Simulation summary

Task: estimate the r²SCAN result for a N-vacancy complex in silicon (charge 0, Cs symmetry, local vibrational mode: the highest of 2).
Answer: harmonic wavenumber 673 cm-1, harmonic wavenumber (64-site cell, one k-point) 668 cm-1 and harmonic wavenumber (¹⁵N in place of ¹⁴N at the defect's N) 655 cm-1

Task: estimate the PBEsol at r²SCAN's lattice result for C on Si's site next to Mg on Si's site in α-quartz SiO2 (P3221) (charge -2, C1 symmetry, local vibrational mode: the highest of 4, mainly a stretch of O-C) (remark: its lab check passed, but had no case like this).
Answer: harmonic wavenumber 1381 cm-1